1. polar orthorhombic HfO$_{2}$ with Ti substituting for 6.25% of the cations, (001) epitaxial film, -2% biaxial strain, alloy modeled by one Hf$_{30}$Ti$_{2}$O$_{64}$ SQS: DFT (PBEsol) (remark: not checked against measurements) a 5.114 angstrom, b 4.899 angstrom, unit-cell edge c 5.095 angstrom
2. m-HfO$_{2}$, Mo interstitial: DD-RSH-CAM (remark: a lower state may be missing; a further charge may be stable; the carriers may be the host's own; a charge may not be stable; this method missed its lab check) q$_{max}$ (stable charge states) 6 e
3. fragmentation of gaseous Ir(PH$_{3}$) into Ir⁻ and PH$_{3}$ upon electron attachment: r2SCAN-D4//ωB97X-D3(BJ) (remark: not checked against measurements) thermodynamic threshold (T = 0 K) 0.69 eV
4. LiNbO3-type TaLiO$_{3}$, La incorporated on the Li sublattice, Δμ$_{i}$ = 0 for all elements, relative to the elemental phases: r2SCAN with HSE06 band edges (remark: not checked against measurements) defect formation energy with E$_{F}$ halfway between the VBM and CBM -3.41 eV, q minimizing the formation energy E$_{f}$(q) at E$_{F}$ = E$_{g}$/2 above the VBM 2 e
5. SiC in F$\bar{4}$3m, no. 216, tellurium at a substitutional silicon site at the extrinsic stacking fault on the (111) plane, in the q = 0 charge state: r2SCAN meta-GGA (remark: the charge may not stay on the guest) Bader charge of Te at the site nearest the fault plane 1.26 e, d$_{min}$(Te–X) at the site nearest the fault plane, X = any neighboring atom 2.117 angstrom, Q$_{Bader}$(Te), far from the fault 1.55 e, nearest-neighbor distance of Te far from the fault 2.056 angstrom, relaxation volume at a bulk-like site far from the fault plane 8.2 Å3
6. interstitial H near the Al$_{2}$SiO$_{5}$/GaN(0001) interface, 5.1 Å into the GaN from interface 2, the N face, (000-1), of GaN against Al2SiO5, bonded to 1 Ga + 1 N at charge +1, bonded to 3 Ga at charge -1: r2SCAN meta-GGA (remark: one site in one model; the same calculation in HSE06 missed its lab check) defect transition level (+1/-1) above E$_{V}$ of GaN 2.17 eV
7. pre-reaction adduct for gas-phase formation of Si(OH)(OSiH$_{3}$)$_{3}$ and CH$_{3}$F from HF and Si(OCH$_{3}$)(OSiH$_{3}$)$_{3}$, singlet; second reactant: a molecular model of a methoxy group; surface modeled: silica: ωB97M-V//ωB97X-D3(BJ) (remark: not checked against measurements) H − H(separated reactants) at 298 K -33.7 kJ/mol
8. InGaZnO4 in P2/m, Sn on Ga's site next to interstitial O, Ga and Zn ordered in rows, charge -1: r2SCAN meta-GGA (remark: such values missed their lab check, which had only other elements) initial-state chemical shift of the Zn 2p binding energy with respect to the defect-free host, averaged over 2 atoms located 2.4 Å from the center of the defect -0.81 eV, initial-state ΔE$_{B}$(Zn 2p), defective minus perfect crystal, for a single atom 3.2 Å from the defect centre (lower signed value of 2 site types there) -0.46 eV, initial-state Zn 2p core-level binding energy shift relative to the pristine crystal for an atom 3.2 Å from the defect center (higher value of 2 inequivalent site types at that distance) -0.39 eV, defect-induced change in the 3d binding energy of one indium atom 3.9 Å from the center of the defect (initial-state model, relative to the perfect crystal) -0.15 eV, defect-induced change in the 2p binding energy of one gallium atom 4.0 Å from the center of the defect (initial-state model, relative to the perfect crystal) -0.08 eV
9. pristine W(110), reaction [S]* + Ru(tmm)(CO)3 → [S]Ru(tmm)(CO)2* + CO (Ru(tmm)(CO)3 = tricarbonyl(trimethylenemethane)ruthenium) at a full inhibitor layer of butanethiol (bound by BuSH → C4H9* + S* + ½ H2; 2.7 per nm²), 1.48 nm² periodic slab model: r2SCAN+rVV10 (remark: not checked against measurements; from a constrained structure, not a true saddle) energy of the transition state with respect to the separated reactants 0.61 eV, activation energy from the adsorbed state 1.21 eV
10. hydroxylated (010) face of beta-Ga$_{2}$O$_{3}$ bearing 5.8 terminal and 5.8 bridging OH groups per square nanometer, adsorbed product of the step (O)2GaEt* + H2O → (O)2Ga(OH)* + C2H6 (earlier: GaEt3 binds at O-H and loses Et as C2H6, then the grafted group loses Et as C2H6 to another O-H), surface coverage 0.73 nm⁻²: r2SCAN on r2SCAN+rVV10 geometries (remark: the product may have lower forms) E$_{vac}$(with adsorbate) − E$_{vac}$(without adsorbate) 0.26 eV
11. reaction Rh(acac)(CO)2* → Rh(CH3C(O)CHC(CH2)O)(CO)2* + H* on Rh(211), acac: acetylacetonate: r2SCAN+rVV10//rev-vdW-DF2 (remark: this method puts whole depositions too far uphill; the slab's lower magnetic state isn't used) surface reaction energy ΔE, each adsorbate in its own cell -0.40 eV
12. F_O defect in a-In-Ga-Zn-O with a cation ratio of In:Ga:Zn = 1:4:1, at the oxygen site bound to gallium at 1.82 and 1.83 Å and to zinc at 2.02 Å before defect formation: HSE06 (relaxed in HSE06) (remark: a learned potential made the glass; not checked against measurements; one site in one model) reaction energy E$_{r}$ for occupying the vacant O site from ½F$_{2}$ (charge state going from 0 to +1, electron chemical potential at the CBM, negative if downhill) -3.56 eV, reaction energy E$_{r}$ for occupying the vacant O site from ½F$_{2}$ (charge state going from +2 to +1, electron chemical potential at the CBM, negative if downhill) -5.19 eV
13. low-cristobalite SiO$_{2}$(101) with 4.9 single silanol groups per square nanometre, reaction Mg-O-H* + Hf(NMe2)4 → Mg-O-Hf(NMe2)3* + HNMe2 (next cycle's ligand exchange; following O-H* + MgCp2 → O-Mg(C5H5)* + CpH and then O-Mg(C5H5)* + H2O → O-Mg(OH)* + CpH; the grafted Mg is bonded to two O and one OH of the surface), 1.63 nm² simulation cell: RPBE//r2SCAN+rVV10 (remark: not checked against measurements; the reference surface relaxed to a lower form) E(separated products) − E(separated reactants) -0.65 eV, reaction energy from separated reactants to adsorbed products, before desorption -0.90 eV, energy required to desorb the gaseous product 0.24 eV
14. Al substituting for Zr in a TiN(001)/monoclinic ZrO$_{2}$(010)/TiN(001) stack, 2.4 Å from the outermost atomic plane of the electrode at interface 1, coordinated by 1 N and 6 O, 9.2×10¹³ cm⁻²: r2SCAN meta-GGA (remark: one site in one model; only its sign was checked against measurements) electron barrier shift (positive for an increase in effective work function) 0.13 eV
15. SiH$_{4}$* + F* → SiH$_{3}$* + HF* on Si-terminated tetragonal WSi$_{2}$(112): RPBE//rev-vdW-DF2 (remark: not checked against measurements) surface reaction energy ΔE, each adsorbate in its own cell 0.84 eV
16. Ge(100)-(2×1), with one H on each dimer atom, etch step (*Ge)2GeF2 + H2O(g) → (*Ge)GeF2(OH) + *GeH (H2O breaking the Ge-Ge back bond; once the site has reacted with 1 HF), 1.28 nm² cell: transition-state theory on RPBE//r2SCAN+rVV10 (remark: r2SCAN+rVV10 missed its lab check on barriers) common logarithm of the rate in s⁻¹ per empty site for crossing the barrier from the gas at 1 Torr and 25 °C -22.2, common logarithm of the rate in s⁻¹ per empty site for crossing the barrier from the gas at 1 Torr and 250 °C -11.5, common logarithm of the rate in s⁻¹ per empty site for crossing the barrier from the gas at 1 Torr and 600 °C -5.7
17. bare Si(100), with buckled dimers (p(2×2)), band of the symmetric Si-C stretch of CH3 bonded to Si (one mode per cell) at the reacting site after the step SiMe3(NMe2) → SiMe3* + NMe2*, 1.2 nm² cell: DFT (PBEsol) (remark: not checked against measurements; the product may have lower forms) infrared band strength per cell for out-of-plane polarisation 2.8 km/mol
18. rock-salt MgO, La incorporated on the Mg sublattice, 1×10²⁰ cm⁻³ of defects in the +1 charge state, neglecting phonon-carrier scattering: HSE06 (partly with r2SCAN force constants) + T-matrix and Boltzmann transport (remark: the same calculation in r2SCAN missed its lab check on dopants that give free carriers) phonon thermal conductivity at room temperature with the defect's mass mismatch but unchanged force constants 43.6 W/(m·K)
19. copper (111) surface, bare before adsorption, with 9.1 × 10¹⁴ N atoms/cm² adsorbed, in-plane supercell area: 0.66 nm2: rev-vdW-DF2//r2SCAN+rVV10 (remark: a rebuilt layer, which a real surface needn't reach; r2SCAN+rVV10 missed its lab check on level shifts) electronic work function 5.20 eV, Δφ vs. the unmodified surface 0.14 eV
20. an isolated pair of neutral Pd and Hf atoms, lowest electronic state found, head-on collision, by centre-of-mass energy: scalar-relativistic r2SCAN (remark: not checked against measurements; lacks spin-orbit coupling, which matters here) classical turning point at 1 eV 1.770 angstrom, classical turning point at 3 eV 1.709 angstrom, classical turning point at 10 eV 1.577 angstrom, classical turning point at 30 eV 1.398 angstrom, classical turning point at 100 eV 1.162 angstrom
21. gas-phase dissociative electron attachment e⁻ + InMe(NMe2)2 → In(NMe2)2⁻ + CH3: B2GP-PLYP-D3(BJ)//ωB97X-D3(BJ) (remark: not checked against measurements) thermodynamic threshold (T = 0 K) 0.59 eV
22. polar orthorhombic (Pca21) ZrO2 with Lu on 18.8% of the cation sites and compensating vacancies on 4.69% of the O sites, stress-free, one quasi-random Zr26Lu6O61 cell, single domain, axis 1 the long one and 3 along the polarization as counted from fluorite: r2SCAN+rVV10 (remark: not checked against measurements; the polar phase is strongly distorted; functionals disagree widely) piezoelectric charge constant d33 0.3 pm/V, effective thin-film piezoelectric constant d33,f, clamped in plane, along c -0.09 pm/V
23. Al(CH$_{3}$)$_{3}$ on copper-covered, Al-terminated θ-CuAl$_{2}$(001) (Cu coverage 21.9 nm⁻²), periodic surface cell of 1.46 square nanometres: RPBE//rev-vdW-DF2 (remark: the same calculation in rev-vdW-DF2 missed its lab check on clean surfaces; the surface itself rearranges; the layer rearranges into a lower form than its reference; an adsorbed state may be short-lived; the layer has a lower arrangement that the search missed; the layer is metastable) adsorption energy, with more negative values meaning stronger binding -0.42 eV, adsorption energy penalty vs. the clean surface (positive = weaker binding) -0.21 eV
24. amorphous In-Ga-Zn oxide (In:Ga:Zn = 1:2:1), O atom (bonded to 1 In, 1 Ga and 1 Zn; 2.93 Å from the defect) at an O vacancy holding two H (charge +2; as one H on metal and a hydroxyl; the missing O was bonded to 1 In, 2 Ga and 1 Zn; nearest metals Ga at 1.7 Å, Ga at 2.2 Å, In at 2.4 Å, Zn at 2.5 Å and Zn at 3.6 Å): r2SCAN meta-GGA (remark: not checked against measurements; a learned potential made the glass; without the cell's charged background, about 0.2 eV higher per unit of positive charge; with the core hole its sign may differ) initial-state contribution to the O 1s binding energy shift from the average over O atoms in the defect-free film -0.48 eV, O 1s BE shift (initial state only, same atom, defective minus pristine) 0.00 eV
25. the gas-phase reaction NiCl2(tmeda) → NiCl(tmeda) + Cl, tmeda: tetramethylethylenediamine: ωB97M-V//PBE0-D3(BJ) bond dissociation enthalpy (BDE) at 298 K 360.5 kJ/mol, reaction Gibbs free energy at 298 K and 1 bar 318 kJ/mol, reaction Gibbs free energy at 500 K and 1 bar 289 kJ/mol, reaction Gibbs free energy at 700 K and 1 bar 260 kJ/mol
26. Fe on Ga's site near the interface of amorphous SiO$_{2}$ on amorphous InGaZnO$_{4}$ (model 2), 4.1 Å from interface 1 on the amorphous InGaZnO$_{4}$ side: HISS (remark: one site in one model; shallow levels aren't counted) equilibrium charge state for E$_{F}$ = E$_{VBM}$ of a-InGaZnO$_{4}$ 1 e, stable charge state with the Fermi level at the conduction band minimum of a-InGaZnO$_{4}$ 0.00 e
27. decomposition of surface-bound HCOOH to surface-bound CHOH and oxygen adatom on Ir(211): rev-vdW-DF2 (remark: not checked against measurements) surface reaction energy ΔE, each adsorbate in its own cell -0.60 eV
28. HfCl$_{3}$(OH) → HfCl$_{3}$ + OH (gas phase): CCSD(T)//ωB97X-D3(BJ) (remark: not checked against measurements) bond dissociation energy D_0 5.80 eV
29. second transition state of attack by aqueous HF with H$_{3}$O⁺ on the Y$_{2}$O$_{3}$ model cluster YCl$_{2}$(H$_{2}$O)-OY(OH)$_{2}$(H$_{2}$O) (Y–O cleavage pathway), 3 further explicit waters, etchant at 1 mol/L, its parts already together, a path on which the metal first binds the new group; at this point: Y-O breaks: B3LYP-D4/C-PCM distance between the central Y and the leaving O 3.232 angstrom, magnitude of the imaginary vibrational frequency 99 cm-1
30. I atom elimination upon electron attachment to isolated NI$_{2}$ yielding NI⁻ as fragments held weakly together: ωB97M-V//ωB97X-D3(BJ) (remark: not checked against measurements) thermodynamic threshold (T = 0 K) -0.32 eV
31. Ge(OH)⁻ + O dissociation channel of electron attachment to an isolated GeO(OH) molecule: PBE0-D3(BJ)//ωB97X-D3(BJ) (remark: not checked against measurements) thermodynamic threshold (T = 0 K) 3.40 eV
32. the gas-phase dissociation CH2SiH3 → SiH3 + CH2, parent molecule: silylmethyl radical: PBE0-D3(BJ)//ωB97X-D3(BJ) (remark: not checked against measurements) bond dissociation energy D_0 4.08 eV